DFT results

According to DFT (r2SCAN), maricite-type VMgAgO4 has an E_f of -2.23 eV per atom.
At the hybrid DFT (HSE06) level, Cd2ZrO4 (space group P4322) shows an average volume per atom of 14.2 Å³/atom.
At the the bands' velocities (r2SCAN, with PBEsol's spin-orbit correction) level, NiHf6Sb2 (space group P-62m, hexagonal) shows a plasma energy ħω_p (r2SCAN) of 3.27 eV.
At the anisotropic Eliashberg theory in r2SCAN level, Rh5La7 (space group C2/m, monoclinic) shows an anisotropic Migdal–Eliashberg critical temperature T_c (r²SCAN, SOC-corrected where applicable) of 0.8 K.